1. GaBe$_{3}$CuO$_{5}$ (P3m1): r²SCAN electronic part of the relative permittivity (ε$_{el}$) 4.26, lowest zone-center optical phonon frequency 44 1/cm, maximum phonon frequency ω$_{max}$ at Γ (with NAC) 1077 1/cm, average polar-mode frequency ⟨ω⟩ 518 1/cm
2. Al$_{2}$BaO$_{4}$ (P$\bar{3}$1m): r²SCANh electronic part of the relative permittivity (ε$_{el}$) 2.84, lowest zone-center optical phonon frequency 74 1/cm, maximum phonon frequency ω$_{max}$ at Γ (with NAC) 1016 1/cm
3. SnPbTe$_{2}$ (R$\bar{3}$m): r²SCAN electronic part of the relative permittivity (ε$_{el}$) 33.37 [observed: Pb0.50Sn0.50Te (alloy, NaCl type, Fm-3m): electronic permittivity = 35.3 (4.5e+20 carriers per cm³, 77 K, p-type, Drude fit, infrared reflectivity)]
4. VBiO$_{3}$ (P2$_{1}$/c): HSE06, on the structure from r²SCAN+U electronic part of the relative permittivity (ε$_{el}$) 6.48